1. In<sub>2</sub>O<sub>3</sub> with an amorphous structure, In atom (bonded to 6 O at 2.06 to 2.31 Å), quenched sample no. 5, free of defects: LAK on r²SCAN geometries (remark: such values missed their lab check, which had only other elements; a learned potential made the glass) quadrupole coupling C_Q of ¹¹⁵In 139 MHz
2. amorphous Si<sub>2</sub>N<sub>2</sub>O terminated with 1.7 NH<sub>2</sub>, 3.4 OH and 3.4 NH per nm², surface O atom (bonded to H and Si, and to Al of the adsorbate; donating an H bond to O; 1.3 Å below the adsorbate-free surface's top heavy atom) beside intact adsorbed AlMe2Cl, θ = 0.85 nm⁻²: r²SCAN on r²SCAN+rVV10 geometries (remark: one small patch, and a learned potential made the glass; the surface is metastable, as it has a lower form) Bader charge of O (ground state) -1.57 e, Bader charge of O (with the core hole, counting its charge) -0.93 e
3. gaseous CI, name: iodomethylidyne radical: binary-encounter-Bethe (BEB) theory on Hartree-Fock orbitals with an ωB97M-V threshold (remark: this method missed its lab check) peak total electron-impact ionization cross section 6.96 Å²
4. bare Cu(100) surface, reaction Ti(NMe2)4 → Ti(NMe2)3* + NMe2* (dissociative adsorption), 1.01 nm² simulation cell: r²SCAN+rVV10 (remark: not checked against measurements) adsorption energy before reaction (negative if bound) -1.84 eV, reaction energy (from the separated reactants to the product) -1.37 eV, reaction energy (from the separated reactants to the product, at the best site found) -1.95 eV
5. gaseous Zn(MeCp)2, name: bis(methylcyclopentadienyl)zinc: G0W0@ωB97X-D3(BJ)//ωB97X-D3(BJ) binding energy of occupied level 1 (counted from the highest, with levels of like energy grouped) 7.6 eV
6. Si4O5N2 on Si(001), N atom (bonded to 3 Si at 1.71 to 1.93 Å; 4.2 Å from the defect's centre; 4.1 Å into the amorphous Si4O5N2 from the other interface) at a Si dangling bond (backed by two N and one O) with added O (charge -1; 2.7 Å into the amorphous Si4O5N2 from the interface) in a stack: r²SCAN ΔSCF on HSE06 geometries (remark: atoms' shifts narrowly missed their lab check; one small model of the interface) core-level N 1s binding-energy shift (relative to the same atom without the defect) -1.61 eV
7. bare β-Ga<sub>2</sub>O<sub>3</sub> (010) surface, C atom (in C2H6N; bonded to 3 H and N; C-N 1.40 Å) of reacted SiH(NMe2)3 (split into C4H12N2Si (on Ga and O), H (on Ga) and C2H6N (on Ga)), θ = 0.73 nm⁻²: r²SCAN on r²SCAN+rVV10 geometries (remark: the surface is metastable, as it has a lower form; other products may be lower) Bader charge of C (ground state) 0.45 e, Bader charge of C (with the core hole, counting its charge) -0.66 e, adsorbate's gain of Bader electrons with the core hole (which overstates the charge transfer) 0.26
8. the gas-phase dissociative electron attachment e⁻ + WCl5(NCMe) → WCl4(NCMe)⁻ (rearranged) + Cl, NCMe: acetonitrile: r²SCAN-D4//ωB97X-D3(BJ) (remark: not checked against measurements) thermochemical threshold energy at 0 K 0.55 eV
9. cyclo[CH(SiI<sub>3</sub>)CHCHCHCH]* → Cp(ads) + SiI<sub>3</sub>* on the Si-terminated (110) surface of Mo<sub>5</sub>Si<sub>3</sub>: r²SCAN+rVV10//rev-vdW-DF2 (remark: not checked against measurements) reaction energy (each species adsorbed separately) -0.42 eV
10. bare Pt(111) surface, reaction W(CO)6 → W(CO)5* + CO* (dissociative adsorption), 1.07 nm² simulation cell: rev-vdW-DF2//r²SCAN+rVV10 (remark: r2SCAN+rVV10 missed its lab check on barriers; its electronic state is in doubt) activation barrier (from the adsorbed state) 0.10 eV, transition-state energy (relative to the separated reactants) -2.00 eV, reverse barrier 1.12 eV
11. rhombohedral perovskite LaAlO<sub>3</sub>, Al vacancy, net magnetization 1 μB (q = 0), 0 μB (q = -1): DD-r²SCAN (remark: the same atoms are lower as another defect; one charge is never the lowest (negative U); such values missed their lab check) relaxation energy (charge 0, from the geometry of charge -1) 1.39 eV, Huang Rhys factor (charge 0, from the geometry of charge -1) 51, effective phonon energy (charge 0, along the 0/-1 configuration coordinate) 23 meV, relaxation energy (charge -1, from the geometry of charge 0) 1.66 eV, Huang Rhys factor (charge -1, from the geometry of charge 0) 50, effective phonon energy (charge -1, along the 0/-1 configuration coordinate) 29 meV
12. m-HfO<sub>2</sub>, In–Lu complex (In<sub>Hf</sub>–Lu<sub>Hf</sub>), total magnetic moment 1 μB for q = -1 and 0 μB for q = -2, metastable configuration at q = -2: HSE06 (remark: one charge is never the lowest (negative U); the pair isn't bound at some charges) transition level above valence band (-1/-2) 0.98 eV, transition level below conduction band (-1/-2) 4.74 eV
13. amorphous GaZnO_x (Ga/Zn = 1/5), Ga atom (bonded to 4 O; 3.44 Å from the defect) at interstitial H (charge -1; as H on metal; nearest metals Zn at 1.6 Å, Zn at 1.7 Å, Zn at 2.8 Å, Zn at 3.1 Å and Zn at 3.2 Å): HSE06 on r²SCAN geometries (remark: such values missed their lab check; a learned potential made the glass; usually not the lowest form at this charge; includes a lasting rearrangement of the glass) quadrupole coupling C_Q of ⁷¹Ga -17.8 MHz
14. pristine GaAs(110), surface As atom (bonded to 3 Ga, and to Ga of the adsorbate; 0.2 Å below the adsorbate-free surface's top heavy atom; one of 2 alike) beside reacted GaEt3 (split into C4H10Ga (on As) and C2H5 (on Ga)), θ = 0.74 nm⁻²: PBEsol ΔSCF on r²SCAN+rVV10 geometries (remark: its lab check passed, but had no case like this; other products may be lower) core-level As 3d5/2 binding-energy shift (relative to the substrate's own line) -0.02 eV
15. interstitial H near the interface of HfO2 on Ga-terminated GaAs(001), 5.4 Å into the GaAs from interface 2, the lower cation-terminated (001) face of GaAs against HfO2, bonded to 1 As + 1 Ga at charge +1, bonded to 1 Ga at charge -1: HISS (remark: one site in one model; a metastable level in HSE06; the same calculation in HSE06 missed its lab check) transition level above valence band of GaAs (+1/0) 1.40 eV
16. protonolysis reaction Zn(C<sub>2</sub>H<sub>5</sub>)(NH<sub>2</sub>)(g) + NH<sub>3</sub>(g) → Zn(NH<sub>2</sub>)<sub>2</sub>(g) + C<sub>2</sub>H<sub>6</sub>(g): CCSD(T)//ωB97X-D3(BJ) reaction enthalpy at 298 K -39.3 kJ/mol
17. homogeneous gas-phase ligand-transfer reaction [Ni(allyl)(Cp)] + SiH(CH<sub>3</sub>)<sub>3</sub> → [NiH(Cp)] + Si(CH<sub>2</sub>CHCH<sub>2</sub>)(CH<sub>3</sub>)<sub>3</sub>: ωB97X-D3(BJ) activation entropy at 298 K and 1 bar (from separated reactants, triplet path) -172.9 J/(mol K), zero-point contribution to the activation enthalpy (from separated reactants, triplet path) 1.8 kJ/mol
18. α-cristobalite SiO2(101) with 4.9 single silanols per nm², band of the O-H stretch of OH bonded to Si (the higher in wavenumber of 2 such; one mode per cell) at the reacting site after the step O-SiMe3* + Al2Me6 → O-Al2Me5* + SiMe4 (earlier: SiMe3(NMe2) binds at O-H and loses NMe2 as HNMe2), 1.6 nm² cell: PBEsol (remark: the product may have lower forms) mean length of the stretching bonds 0.970 Å
19. hexagonal BN, C-on-N substitution, at the measured lattice, charge +1, atom: N with 3 B at 1.43 to 1.46 Å, 2.5 Å from the defect: HSE06 ΔSCF on r²SCAN geometries (remark: such values missed their lab check) core-level N 1s binding-energy shift (relative to the perfect crystal) 0.80 eV
20. V_O carrying 2 extra H atoms near the interface of HfO<sub>2</sub>/SiO<sub>2</sub> on a Si<sub>0.75</sub>Ge<sub>0.25</sub>(001) substrate strained to Si, in amorphous SiO<sub>2</sub>, 1.3 Å from interface 1, where SiO<sub>2</sub> meets the top (001) surface of Si<sub>0.75</sub>Ge<sub>0.25</sub>: HSE06 (remark: one site in one model) net spin moment (charge state 0) 0.00 μB
21. ZB InP, In antisite on the P site, charge -1, spin 1/2, about Cs symmetry, nucleus: P with 4 In at 2.56 to 2.57 Å, 4.26 Å from the atom with the most spin, mean of 2 alike: HSE06 net spin on the atom (in its Voronoi cell) 0.061 electrons, net s spin on the atom (in its PAW sphere) 0.004 electrons, net p spin on the atom (in its PAW sphere) 0.030 electrons, net d spin on the atom (in its PAW sphere) 0.001 electrons
22. amorphous oxide with a metal composition of In:Ga:Zn = 3:1:1, random O atom, in the absence of defects: r²SCAN with a full core hole (remark: such values missed their lab check; a learned potential made the glass) onset of the O K-edge absorption (where the cross-section reaches 0.25 Mb, with 1 eV broadening, calibrated to ZnO's measured peak, mean over 64 sites) 531.82 eV, onset of the O K-edge absorption (where the cross-section reaches 0.25 Mb, with 1 eV broadening, calibrated to ZnO's measured peak, lowest of 64 sites) 530.67 eV, onset of the O K-edge absorption (where the cross-section reaches 0.25 Mb, with 1 eV broadening, calibrated to ZnO's measured peak, highest of 64 sites) 532.84 eV, scatter (1σ) of the onset of the O K-edge absorption (over 64 sites) 0.41 eV, onset of the O K-edge absorption (where the cross-section reaches 0.25 Mb, with 1 eV broadening, calibrated to ZnO's measured peak, mean over the 15 sites where it's bonded to 2 In and 1 Ga) 531.90 eV, onset of the O K-edge absorption (where the cross-section reaches 0.25 Mb, with 1 eV broadening, calibrated to ZnO's measured peak, mean over the 7 sites where it's bonded to 2 In, 1 Ga and 1 Zn) 532.10 eV
23. w-AlN, Be–Sc complex (Be<sub>Al</sub>–Sc<sub>Al</sub>), charge state +1, C1 symmetry: r²SCAN mean distance from Be to 3 N neighbours (for the defect's Be, 72-site cell, one k-point) 1.693 Å, net spin moment 2 μB
24. protonolysis reaction WO(CH<sub>3</sub>O)<sub>3</sub>Cl(g) + CH<sub>3</sub>OH(g) → WO(CH<sub>3</sub>O)<sub>4</sub>(g) + HCl(g): PW6B95-D3(BJ)//ωB97X-D3(BJ) (remark: the same calculation in ωB97M-V missed its lab check on activation energies; the saddle lies below the separated products) activation enthalpy at 298 K (from separated reactants, singlet path) 0.9 kJ/mol
25. Ti on Si's site near the interface of pseudomorphic Si0.75Ge0.25 on Si(001), 2.0 Å into the Si from interface 1, at a site bonded to 4 Si: HISS (remark: one site in one model; shallow levels aren't counted) stable charge with the Fermi level at the VBM of Si0.75Ge0.25 0.00 e, stable charge with the Fermi level at the CBM of Si0.75Ge0.25 -1 e
26. amorphous oxide with a metal composition of In:Ga:Zn = 2:3:1, O atom (bonded to 1 In and 2 Ga; 3.01 Å from the defect) at an O vacancy (charge +2; the missing O was bonded to 1 In, 2 Ga and 1 Zn; nearest metals Zn at 2.2 Å, Ga at 2.3 Å, Ga at 2.3 Å, In at 2.5 Å and Ga at 3.3 Å): r²SCAN (remark: such values missed their lab check; a learned potential made the glass; includes a lasting rearrangement of the glass) quadrupole coupling C_Q of ¹⁷O 5.84 MHz, field-gradient asymmetry η 0.50
27. wurtzite ZnO with Co on 16.7% of the cation sites, stress-free, one quasi-random Zn40Co8O48 cell: r²SCAN+rVV10 volume per cation site 23.41 Å³, c/a ratio 1.611, mean internal parameter u 0.3798, net spin moment of the cell (from a start with parallel spins) 24 μB
28. baddeleyite (ZrO<sub>2</sub>), Cd-on-Zr substitution, net magnetization 2 μB (q = +2), 1 μB (q = +1): HISS (remark: the same atoms are lower as another defect; such values missed their lab check) vertical emission energy if radiative (electron capture at charge +2) 3.79 eV
29. RhCl(CO)<sub>2</sub>(ads) → Rh(CO)<sub>2</sub>(ads) + Cl(ads) on Rh(111) at a Zn precoverage of 15.9 nm⁻², periodic surface cell of 1.01 square nanometres: harmonic transition-state theory on r²SCAN+rVV10//rev-vdW-DF2 (remark: the same calculation in rev-vdW-DF2 missed its lab check on clean surfaces' barriers; the slab's lower magnetic state isn't used; may be too fast, as any rise to the separated fragments isn't counted) log10 of the reaction probability per collision from the gas (300 °C) 0.0
30. Ru(0001), with a quarter layer of O in hcp hollows (2×2), F atom (bonded to 2 Ru of the surface) of reacted hexafluorobutadiene (split into F (on Ru) and C4F5 (on O and Ru)), coverage 0.99 per nm²: RPBE ΔSCF on r²SCAN+rVV10 geometries (remark: not checked against measurements; other products may be lower) core-level F 1s binding-energy shift (relative to F bonded to C in gaseous C4F6, F-C 1.31 Å, after adding the adsorbate-free surface's work function) -6.66 eV
31. RuCp2 adsorbed on bare β-Si3N4(0001), coverage 0.67 per nm², intact: r²SCAN+rVV10 (remark: partly dissociated, with a bond stretched by over 18%; the surface is metastable, as it has a lower form) largest change in C-H bond length on adsorption 0.022 Å
32. amorphous InGaO_x (In/Ga = 1/1), H atom (neighbours Ga at 1.62 Å (which has 4 O), In at 2.04 Å (5 O); nearest O at 2.41 and 2.42 Å) at interstitial H (charge -1; as H on metal; nearest metals Ga at 1.6 Å, In at 2.0 Å, Ga at 2.7 Å, In at 2.7 Å and Ga at 3.3 Å): HSE06 on r²SCAN geometries (remark: such values missed their lab check, which had only other elements; a learned potential made the glass; usually not the lowest form at this charge) quadrupole coupling C_Q of ²H 0.082 MHz, field-gradient asymmetry η 0.14